First-principles data

DFT (LDA) gives Hf2IrRhAs2 [P-4m2, tetragonal] an energy of mixing ΔE_mix (reference states: HfRhAs and HfIrAs, both in space group F-43m) of 0.398 meV per atom. hybrid DFT (HSE06) gives Hf4Ir3RhAs4 [P-43m, cubic] (remark: doubtful: it includes the strain energy of another functional's geometry) an energy of mixing ΔE_mix (reference states: HfRhAs and HfIrAs, both in space group F-43m) of -1.082 meV per atom.